First-principles data

Q: What does transition-state theory on optB88-vdW//r²SCAN+rVV10 give for the reaction [C4H12NSi]* + Ru(dmbd)(CO)3 → [C4H12NSi]Ru(dmbd)(CO)2* + CO (Ru(dmbd)(CO)3 = tricarbonyl(2,3-dimethylbutadiene)ruthenium) at a full inhibitor layer of bis(dimethylamino)dimethylsilane (bound by SiMe2(NMe2)2 + H* → SiC4H12N* + C2H7N; 0.7 per nm²) on methylated amorphous SiO2 as a model for SiOCH, with 2.8 Si–CH3 nm⁻² and 1.4 OH nm⁻² (surface cell area 1.45 nm², p = 10 Pa) (remark: not checked against measurements; an unconfirmed saddle; one patch of a glass that a learned potential made; the slab may have a lower form; with estimated vibrations)?
A: The lg(r_net / s⁻¹) per site, competing pathways excluded, T = 150 °C is -14.5, the lg(r_net / s⁻¹) per site, competing pathways excluded, T = 250 °C is -12.2 and the lg(r_net / s⁻¹) per site, competing pathways excluded, T = 350 °C is -10.7.

Q: What does transition-state theory on HSE06-D3(BJ)//r²SCAN+rVV10 give for the reaction [C4H9O3P]H* + MoCl5 → [C4H9O3P]MoCl4* + HCl at a full inhibitor layer of butylphosphonic acid (bound by BuPO3H2 + OH* → PC4H10O3* + H2O; 3.3 per nm²), less one molecule per cell, on amorphous HfO2 with 6.7 OH/nm² (surface cell area 1.19 nm², p = 10 Pa) (remark: not checked against measurements; from a constrained structure, not a true saddle; one patch of a glass that a learned potential made; the true top may be higher; with estimated vibrations)?
A: The lg(r_net / s⁻¹) per site, competing pathways excluded, T = 250 °C is -5.4, the lg(r_net / s⁻¹) per site, competing pathways excluded, T = 400 °C is -4.6 and the lg(r_net / s⁻¹) per site, competing pathways excluded, T = 550 °C is -4.1.